First-principles data

r2SCAN+rVV10 run on cesium hydride (CsH) (P6_3/mmc, No. 194) finished: pressure derivative of the average refractive index (dn/dP) = 47.75 10⁻³ per GPa, max. stress optical coefficient (SOC) = 14.8 per TPa, maximum acousto-optic figure of merit M_2 for longitudinal waves = 41.75 10⁻¹⁵ s³/kg, highest value of the Brillouin figure n⁷p²/(ρv) = 351.3 10⁻⁹ m² s/kg
r2SCAN+rVV10 run on CsCl-type thallium bromide (Pm-3m, No. 221) finished: pressure derivative of the average refractive index (dn/dP) = 44.25 10⁻³ per GPa, max. stress optical coefficient (SOC) = 83.78 per TPa, maximum acousto-optic figure of merit M_2 for longitudinal waves = 234 10⁻¹⁵ s³/kg